Computed values

When a C atom (bonded to 3 H and N; one of 8 alike) of intact adsorbed Zr(NMe2)4 on hydroxylated α-Al2O3(0001) (15.3 bridging OH/nm²) (adsorbed at an areal density of 0.73/nm²) is calculated with r2SCAN+rVV10, the shortest C-H bond distance is 1.09 angstrom, the max. C-H bond distance is 1.10 angstrom, the carbon–nitrogen bond length is 1.45 angstrom and the height along the surface normal, measured from the adsorbate-free slab's topmost heavy atom is 2.8 angstrom.
We ran DFT (r2SCAN) on an N dangling bond (backed by three Ga) near the interface of Al2O3 on GaN(0001) (1.3 Å into the GaN from interface 2, the N face, (000-1), of GaN against Al2O3, Fermi level at the VBM of GaN, against H2 molecules) (remark: one site in one model; not checked against measurements) and found that its formation energy starting from the H-saturated site, charge state q = 0 is 2.43 eV and its formation energy starting from the H-saturated site, charge state q = -1 is 3.25 eV.
We ran LAK on r2SCAN geometries on an In atom (bonded to 5 O and 1 H; to 6 O without the defect; 2.28 Å from the defect) at an O vacancy holding one H (charge +1; as H on metal; the missing O was bonded to 2 In, 1 Ga and 1 Zn; nearest metals Ga at 2.0 Å, Zn at 2.2 Å, In at 2.4 Å, In at 2.6 Å and In at 2.8 Å) in amorphous In-Ga-Zn-O (In:Ga:Zn = 4:1:1) (remark: such values missed their lab check, which had only other elements; a learned potential made the glass) and found that its ¹¹⁵In NQCC (C_Q) is 268 MHz.
When a regular Si-O bond near the interface of SiO2 on the polar faces of Al0.25Ga0.75N (1.6 Å into the amorphous SiO2 from interface 1, the metal face, (0001), of Al0.25Ga0.75N against SiO2, total charge 0, reaction: Si-O + H2 → Si-H + H-O) is calculated with RPBE (remark: one path at one site in one model; may include a change elsewhere in the stack; not checked against measurements), the energy of the initial state with respect to the neutral site plus free H2 is 0.48 eV, the ΔETS vs. neutral site + H2(g) is 1.72 eV and the formation energy of the final state from the neutral site and gas-phase H2 is 0.14 eV.
When the surface reaction Mo(C2H4)Cl3_ads → MoCl3_ads + C2H4_ads over Mo(110) is calculated with harmonic transition-state theory on rev-vdW-DF2 (remark: this method missed its lab check on barriers; further bonds break past the saddle), the log10 of the forward rate constant in s⁻¹ at 200 °C is 6.6, the log10 of the forward rate constant in s⁻¹ at 300 °C is 7.7, the log10 of the forward rate constant in s⁻¹ at 400 °C is 8.5 and the log10 of the backward rate constant in site⁻¹ s⁻¹ at 300 °C and unit coverages is 12.0.
We ran DFT (r2SCAN) on an O atom (bonded to 1 In, 2 Ga and 1 Zn; 3.96 Å from the defect) at an O vacancy holding two H (charge +2; as one H on metal and a hydroxyl; the missing O was bonded to 2 In, 1 Ga and 1 Zn; nearest metals Ga at 1.8 Å, In at 2.2 Å, Zn at 2.5 Å, In at 2.5 Å and In at 3.6 Å) in amorphous In-Ga-Zn oxide (In:Ga:Zn = 2:3:1) (remark: such values missed their lab check; a learned potential made the glass) and found that its NQCC C_Q for ¹⁷O is 3.08 MHz and its asymmetry parameter η of the electric field gradient tensor is 0.84.
We ran r2SCAN+rVV10 on an O vacancy near the interface of orthorhombic Hf0.5Zr0.5O2(100) on amorphous SiO2 (1.8 Å into the amorphous SiO2 from interface 1, total charge 0, reaction: Si-Si + H2 → Si-H + H-Si) (remark: one path at one site in one model; not checked against measurements) and found that its energy of the initial state with respect to the neutral site plus free H2 is 0.03 eV and its ΔETS vs. neutral site + H2(g) is 2.38 eV.
We ran HSE06 on r2SCAN geometries on an O atom (neighbours Ga at 1.90 Å (which has 3 O), Ga at 1.91 Å (5 O), Zn at 2.09 Å (5 O), In at 2.28 Å (6 O); 2.95 Å from the defect) at an O vacancy (charge +1; the missing O was bonded to 2 Ga and 1 Zn; nearest metals Ga at 1.7 Å, Zn at 2.0 Å, Ga at 2.6 Å, Zn at 3.4 Å and Ga at 3.5 Å) in amorphous In-Ga-Zn oxide (In:Ga:Zn = 1:2:1) (remark: not checked against measurements; a learned potential made the glass; this form is never the stable one in HSE06) and found that its isotropic ¹⁷O hyperfine constant a_iso is -39.0 MHz, its principal ¹⁷O hyperfine coupling constant of smallest magnitude is -31.4 MHz, its principal ¹⁷O HFCC (middle in magnitude) is -31.5 MHz and its largest-magnitude principal value of the ¹⁷O hyperfine tensor is -54.3 MHz.
When P42/nmc-phase HfO2 whose cation sites are 3.12% Mg and whose O sites are 1.56% vacant, the vacancies compensating the dopant (epitaxial constraint: polar phase (001), biaxial strain -3%, orientation of lowest energy for this phase, 1 SQS, Hf31MgO63) is calculated with r2SCAN+rVV10 (remark: this method missed its lab check; the tetragonal cell is distorted, and is tetragonal only on average), the energy difference from the polar Pca2_1 film, E − E_film(Pca2_1) is 23.0 meV per formula unit.
When RhSi(101) surface (Pnma) (outer planes as cut: Rh2/Si/Si/Si at depths of 0.0/0.2/0.7/1.8 Å, axes: 5.6 × 3.1 × 6.4 Å) is calculated with optB88-vdW//rev-vdW-DF2 (remark: not checked against measurements), the surface energy per unit area is 2.12 J/m^2.
We ran scalar-relativistic MP2 on an isolated system of one neutral rhodium atom and one neutral osmium atom (different orbitals for different spins, lowest state found) (remark: less sure, as one determinant describes the pair poorly; unlike r2SCAN's) and found that its net number of unpaired spins at a separation of 1 Å is 1, its net number of unpaired spins at a separation of 2 Å is 1 and its net number of unpaired spins at a separation of 2.2 Å is 7.
We ran B2GP-PLYP-D3(BJ)//ωB97X-D3(BJ) on the loss of O⁻ from HO2 on gas-phase electron attachment to leave neutral OH (parent molecule: hydroperoxyl radical) (remark: not checked against measurements) and found that its reaction threshold energy from thermochemistry at 0 K is 1.26 eV.
When RuF3 on Al-terminated RuAl(100) with 7.4 C atoms per nm² preadsorbed (in-plane cell area 1.07 nm²) is calculated with optB88-vdW//rev-vdW-DF2 (remark: the same calculation in rev-vdW-DF2 missed its lab check on clean surfaces; the surface itself rearranges; the layer rearranges into a lower form than its reference; the layer has a lower arrangement that the search missed; the search may have missed a lower arrangement of the layer), the adsorption energy E_ads (negative = bound) is -6.76 eV.
We ran rev-vdW-DF2 on an adlayer of atomic H on Al/Cu-terminated θ-CuAl2(101) (in-plane cell area 1.41 nm²) (remark: not checked against measurements; the surface itself rearranges) and found that its E_f per adsorbate at 14.9 nm⁻² (average, referenced to H2(g)) is -0.10 eV, its E_f per adsorbate at 17.1 nm⁻² (average, referenced to H2(g)) is -0.05 eV and its E_f per adsorbate at 23.4 nm⁻² (average, referenced to H2(g)) is 0.02 eV.
When an ordered monolayer of the silanetriol C11H27NO3Si (O-H* + R-Si(OH)3 → O-Si(OH)2R* + H2O, R = 11-aminoundecyl) on OH-terminated α-cristobalite SiO2(101) (single silanols, 4.9 nm⁻²) (coverage 4.9 molecules nm⁻², 2 per surface cell) is calculated with rev-vdW-DF2 (remark: the silanes aren't cross-linked), the no. of gauche bonds in tails is 0 per cell, the average number of bonds to the surface is 1 per molecule and the average length of the bonds between the molecule's silicon and surface oxygen is 1.67 angstrom.
We ran r2SCAN+rVV10 on the polar Pca2₁ phase of ZrO2 with 3.12 cat.% Mg and compensating vacancies on 1.56% of O sites ((001) layer strained biaxially by -2%, random alloy modelled by a single Zr31MgO63 SQS, no domain walls, long axis as 1 and polarization direction as 3, fluorite taken as the nonpolar reference) (remark: not checked against measurements) and found that its piezoelectric modulus e31 is -0.56 C/m2, its piezoelectric modulus e32 is -1.95 C/m2, its piezoelectric modulus e15 is -0.03 C/m2 and its piezoelectric modulus e24 is 0.86 C/m2.
When the CsCl-type IrAl(110) / Si-terminated fluorite NiSi2(111) junction (listed from the bottom up, strained by up to 1.6%, each crystal's close-packed rows turned from the last one's by 9°) is calculated with r2SCAN + Landauer transport (remark: this method missed its lab check on sharp joins of pure metals; an idealized interface), the ASR (area-specific resistance) is 6.15 fΩ m², the average electron reflection probability R from the lower IrAl side is 62.7 %, the mean reflection probability, electrons incident from upper NiSi2 is 79.5 % and the Landauer conductance per unit cross-sectional area is 0.1156 ×10¹⁵ S/m².
When an ordered monolayer of the amine C12H27N (R-NH2 → RNH2*, R = dodecyl) on clean anatase TiO2(101) surface (coverage 3.45 molecules nm⁻², 2 per surface cell) is calculated with r2SCAN+rVV10 on rev-vdW-DF2 geometries (remark: this kind of calculation missed its lab check; such changes were mostly too negative), the WF shift vs. uncoated substrate (flat-band vacuum-level step) is -2.29 eV.
We ran DFT (r2SCAN) on a free-standing 0.83 nm diameter [100] nanowire of TiN (Fm-3m) (24-atom Ti12N12 repeat unit) (remark: not checked against measurements) and found that its energy per atom relative to the bulk crystal at 0 K is 0.543 eV atom⁻¹ and its excess energy per unit nominal surface area at 0 K is 1.90 J/m^2.
When SrAl2H2 (P-3m1) (r2SCAN lattice parameters and atomic positions) is calculated with HSE06 + Boltzmann transport with a constant relaxation time (remark: the same calculation in r2SCAN missed its lab check on Hall coefficients for a constant mean free path; its Fermi surface is small, so slight doping could change this greatly; the mean Hall coefficient's sign depends on the scattering that is assumed), the ordinary RH (B ∥ a, B → 0, 295 K) is -73.4 ×10⁻¹⁰ m³/C, the low-field ordinary Hall coeff. (295 K, B ∥ c, n-type negative) is 317 ×10⁻¹⁰ m³/C and the ordinary Hall coefficient R0 in the weak-field limit at 295 K, averaged over directions (negative for electron-like carriers) is 56.8 ×10⁻¹⁰ m³/C.
We ran r2SCAN+rVV10 on rescaled PBEsol geometries on the step along [1-10] on the (110) surface of NiAl (Pm-3m) ((3 3 -1) vicinal model, 8.6 Å terrace width, non-reconstructed one-layer step, energetically preferred edge termination in PBEsol halfway between the chemical potential limits, 7-coordinate Al as its lowest-coordinated atom, aluminum surplus of 0.5 atoms per edge repeat referenced to crystal and terraces) (remark: such dipoles came out smaller than the few measured ones) and found that its step-edge dipole p_step per unit cell along the step (positive if the work function drops) is 0.254 D.
We ran ωB97M-V//ωB97X-D3(BJ) on the gas-phase ion-pair formation e⁻ + SiBr3I → SiBr2I⁺ + Br⁻ + e⁻ (remark: not checked against measurements) and found that its reaction threshold energy from thermochemistry at 0 K is 7.87 eV.
When Fe(CH4N2O)(H2O)5³⁺ (aq) (octahedral, sextet, ligand bound by 1 carbonyl O; ligand, in any protonation state: urea) is calculated with ωB97M-V/SMD//B3LYP-D4 with no outer waters, the HOMO energy is -10.773 eV, the LUMO level (possibly a diffuse orbital) is -2.420 eV, the solvation energy from a continuum solvent model is -1794.3 kJ/mol and the molecular dipole moment referenced to the center of mass is 7.67 D.
We ran RPBE//rev-vdW-DF2 on the elementary step CHC(CH)O* + O* → CHC(C)O* + OH* on Ru(10-15) (remark: not checked against measurements) and found that its reaction energy with each species adsorbed separately is 0.11 eV.
When a peroxide center from intrinsic hole trapping (q = +2) in amorphous indium-gallium-zinc oxide with a metal atom ratio of 1:3:6 (on atoms at most a few Å from an O site at the VB maximum, starting Zn–O bond distances 1.87/1.91/1.92 Å) is calculated with DD-PBE0 (remark: a learned potential made the glass; not checked against measurements, and a related check on crystals missed; a single hole may be bound too weakly; one site in one model), the correlation energy U is -0.04 eV.
When an O vacancy (VO) in beta-Ga2O3 (C2/m) (O sublattice position coordinated by 3 Ga atoms, mean separation 1.91 Å, total spin magnetization 0 μB (charge state +2), 1 μB (charge state +1), metastable state of the +2 defect) is calculated with HISS (remark: one charge is never the lowest (negative U); one vibration describes it poorly; the host also self-traps holes; such barriers missed their lab check, and real ones can be far lower), the Eb,p (classical, CC diagram, q = +1 before capture) is 0.86 eV.
When W replacing Ge (WGe) in cristobalite-like GeSe2 (I-42d) is calculated with DD-RSH-CAM (remark: spin-orbit coupling matters here, and is left out; less sure for a partly filled d or f shell; a charge may not be stable), the charge-state transition level (2+/+) referenced to the VBM is 0.18 eV and the charge-state transition level (2+/+) under the CBM is 2.69 eV.
When gaseous MoCp2(NH2)2⁺ (doublet, rearranged, cation of: diamidobis(cyclopentadienyl)molybdenum) is calculated with ωB97X-D3(BJ), the closest Mo-C distance is 2.239 angstrom and the closest Mo-N distance is 2.011 angstrom.
When substitutional N at the O site in low-density amorphous InGaZnO4 (ρ = 5.53 g/cm³) (O site originally coordinated by Ga (1.86 Å), Zn (1.96 Å) and In (2.11 Å)) is calculated with DFT (r2SCAN) (remark: a learned potential made the glass; not checked against measurements, and a related check on crystals missed; one site in one model), the energy change on filling the oxygen vacancy from ½N2 (charge 0 before and -1 after, Fermi level at the conduction band edge, negative if favourable) is 0.19 eV and the energy change on filling the oxygen vacancy from ½N2 (charge +2 before and -1 after, Fermi level at the conduction band edge, negative if favourable) is 0.42 eV.
We ran PBEsol + defect scattering theory on N replacing Si (NSi) in CoSi (P213) (remark: not checked against measurements; only the initial slope, as a whole at.% may add far less) and found that its residual resistivity per atomic percent in the dilute limit is 517 μΩ cm per at.%.
When an O atom (bonded to 3 In and 1 Zn; to 3 In without the defect; 2.42 Å from the defect) at an O vacancy (charge +2; the missing O was bonded to 2 In and 1 Zn; nearest metals In at 1.9 Å, Zn at 2.0 Å, In at 2.2 Å, In at 3.0 Å and In at 3.2 Å) in amorphous ternary oxide containing indium and zinc in a mole ratio of 5 to 1 is calculated with DFT (r2SCAN) (remark: not checked against measurements; a learned potential made the glass; the structure isn't a minimum in HSE06; without the cell's charged background, about 0.2 eV higher per unit of positive charge; with the core hole its sign may differ), the initial-state ΔBE(O 1s) vs. the O mean in the defect-free film is 0.35 eV and the change in the atom's initial-state O 1s binding energy on introducing the defect is 0.38 eV.
We ran hybrid DFT (HSE06) on a Si interstitial (Si_i) in zinc blende AlP (F-43m) (remark: a lower state may be missing; this method missed its lab check) and found that its lowest stable charge state q is 0.00 e.